monoclinic gallium(III) oxide, C_O–N_O complex, q = +3, 3-fold coordinated O site, host O–Ga bond lengths 1.84–1.94 Å by DFT (r2SCAN) (remark: such values missed their lab check, which had only other elements) => defect-induced change in the 2p binding energy of one gallium atom 3.6 Å from the center of the defect (initial-state model, relative to the perfect crystal) 1.40 eV, defect-induced change in the 2p binding energy of one gallium atom 4.6 Å from the center of the defect (initial-state model, relative to the perfect crystal) 1.36 eV
IGZO [P2/m], Zr_Ga defect, net charge +1, row-wise ordering of Ga and Zn atoms by DFT (r2SCAN) (remark: such values missed their lab check, which had only other elements) => defect-induced change in the 2p binding energy of one gallium atom 3.2 Å from the center of the defect (initial-state model, relative to the perfect crystal) 0.53 eV, initial-state EB(defective) − EB(pristine) for Zn 2p, averaged over 2 atoms 3.3 Å from the defect center 0.52 eV, initial-state EB(defective) − EB(pristine) for Ga 2p, averaged over 2 atoms 3.4 Å from the defect center 0.35 eV, initial-state EB(defective) − EB(pristine) for Zn 2p, averaged over 4 atoms 3.4 Å from the defect center 0.40 eV, defect-induced change in the 3d binding energy of one indium atom 3.7 Å from the center of the defect (initial-state model, relative to the perfect crystal) 0.32 eV